Calculated properties

According to r2SCAN on r2SCAN+rVV10 geometries, a Cl atom (in Cl4H5HfN3Ta; bonded to Ta; Cl-Ta 2.42 Å; one of 3 alike) of the adsorbed product of the step Hf-N-H* + TaCl5 → Hf-N-TaCl4* + HCl (earlier: HfCl4 binds at N-H and loses Cl as HCl, then NH3 replaces the grafted group's Cl with NH2, releasing HCl (three times)) on (0001) surface of β-Si3N4 with NH2 and NH coverages of 6.0 and 6.0 nm⁻² (coverage = 0.67/nm2) (remark: the product may have lower forms) has a Bader charge of Cl (ground state) of -0.65 e, a Bader charge of Cl (with the core hole, counting its charge) of 0.04 e, an adsorbate's gain of Bader electrons with the core hole (which overstates the charge transfer) of 0.13 and a range of the initial-state Cl 2p3/2 shifts over the like atoms (highest less lowest) of 0.31 eV. According to harmonic transition-state theory on optB88-vdW//rev-vdW-DF2, surface decomposition of AlBrI3* to AlBrI2* + I* on the Al termination of Al3Ti(110) (remark: the same calculation in rev-vdW-DF2 missed its lab check on barriers) has a log10 of the forward rate constant in s⁻¹ (200 °C) of 4.3, a log10 of the forward rate constant in s⁻¹ (300 °C) of 5.7, a log10 of the forward rate constant in s⁻¹ (400 °C) of 6.8 and a log10 of the backward rate constant in s⁻¹ (300 °C, per site at unit coverages) of -2.0. At the r2SCAN+rVV10 level, the reaction N-H* + HfCl4 → N-HfCl3* + HCl on NH2-functionalized α-cristobalite SiO2(101) (4.9 groups nm⁻²) (cell footprint 1.63 nm²) (remark: not checked against measurements; the slab has a lower form; the surface is metastable, as it has a lower form) shows a reaction energy (from the separated reactants to the adsorbed products) of -0.59 eV, a reaction energy (from the separated reactants to the separated products) of -0.28 eV and a desorption energy of the gaseous product of 0.31 eV. According to rev-vdW-DF2, CH3NCH* on Ni(111) (remark: this method missed its lab check) has a formation energy (against CH4(g), NH3(g) and H2(g)) of 1.85 eV. At the hybrid DFT (HSE06) level, a defect pair of a Ge vacancy and a Si vacancy in zinc-blende Si0.5Ge0.5 (an ordered alloy, charge +1, spin 1/2, about Cs symmetry, nucleus: Ge with 4 Si at 2.38 to 2.44 Å, 5.97 Å from the atom with the most spin, mean of 2 alike) (remark: the isotropic part lacks core polarization) shows an isotropic ⁷³Ge hyperfine coupling a of -9.87 MHz and an axial ⁷³Ge hyperfine coupling b (A∥ = a + 2b) of -1.28 MHz. According to RPBE//rev-vdW-DF2, the reaction Ru(PF2)(PF3)* → Ru(PF2)* + PF3* on Ru(0001) has an activation barrier from the adsorbed reactant of 0.22 eV. At the r2SCAN+rVV10 level, Pca2₁ HfO2 with 3.12% Sr on cation sites, compensated by vacancies on 1.56% of O sites ((111)-oriented film, ε = +2% (biaxial), one Hf31SrO63 special quasirandom structure, monodomain, x1 along the long cell axis, x3 along P referenced to fluorite) (remark: not checked against measurements) shows a piezoelectric constant d33,f of a clamped film (along its normal) of -1.23 pm/V. According to DFT (r2SCAN), an In atom (neighbours O at 2.02, 2.07, 2.09, 2.25, 2.31 and 2.52 Å; nearest metal Ga at 3.00 Å; 4.8 Å from the defect) at an O vacancy holding one H (charge 0; as H on metal; the missing O was bonded to 1 In, 1 Ga and 2 Zn; nearest metals Ga at 1.9 Å, Zn at 2.4 Å, Zn at 2.5 Å, In at 2.9 Å and Ga at 3.4 Å) in melt-quenched amorphous InGaZnO4 (quench rate 270 K/ps) (remark: a learned potential made the glass; this form is never the stable one in HSE06) has a net s spin on the atom (in its PAW sphere) of -0.001 electrons, a net p spin on the atom (in its PAW sphere) of -0.002 electrons and a net d spin on the atom (in its PAW sphere) of 0.000 electrons. According to B2GP-PLYP-D3(BJ)//ωB97X-D3(BJ), gaseous Co(allyl)⁺ (doublet, cation of: (allyl)cobalt) has an electronic energy of the quartet relative to the doublet of 0.30 eV. According to DFT (r2SCAN), Cd at the (10-12)[1-210] symmetric tilt grain boundary in hcp Ti (most stable site, one solute atom per 0.81 nm²) (remark: the host has moments that may be an artifact) has a shortest Cd-Ti distance from the solute of 2.85 Å, a Hirshfeld magnetic moment of the Cd solute of 0.00 μB and a Voronoi volume of the Cd solute of 18.1 Å³. According to scalar-relativistic CCSD(T), a free pair of neutral fluorine and yttrium atoms (energies in the center-of-mass system, collision at zero impact parameter, lowest state found) (remark: not checked against measurements) has a distance of closest approach (at 1000 eV) of 0.4469 Å and a distance of closest approach (at 3000 eV) of 0.2918 Å. According to rev-vdW-DF2, Pt(MeCp)Me3 adsorbed on bare Pt(111) (coverage 0.94 per nm², intact) (remark: the same calculation in r2SCAN+rVV10 missed its lab check; partly dissociated, with a bond stretched by over 18%) has an adsorption energy (negative if bound) of -1.30 eV. At the RPBE//r2SCAN+rVV10 level, the reaction Co* + 2 Cl* + 2 HI(g) → Co vacancy + CoI2(g) + 2 HCl(g) at a top Co atom (originally bonded to 5 Cl) on CoCl2 (10-14) surface (simulation cell with a 1.49 nm² cross-section parallel to the surface) (remark: r2SCAN+rVV10 missed its lab check on which materials etch) shows an overall reaction energy per atom removed of 0.44 eV. At the optB88-vdW//rev-vdW-DF2 level, the reaction MoOBr3* → MoOBr2* + Br* on Mo(110) (remark: this method puts whole depositions too far uphill) shows a reaction energy (each species adsorbed separately) of -0.08 eV. At the r2SCAN+rVV10 level, yttrium-doped wurtzite GaN (8.33% of cation sites) (fully relaxed, one Ga44Y4N48 SQS, uniform switching through the layered hexagonal (P6_3/mmc) structure) (remark: not checked against measurements) shows a switching barrier of 415.9 meV per formula unit and an energy of the reversed state relative to the start, with the dopants left in place of 0.4 meV per formula unit. At the ωB97M-V//ωB97X-D3(BJ) level, the gas-phase dissociation Ru(allyl)I(CO)⁻ → Ru(allyl)I⁻ + CO (remark: not checked against measurements; far from the other functionals) shows a dissociation energy at 0 K of 1.86 eV.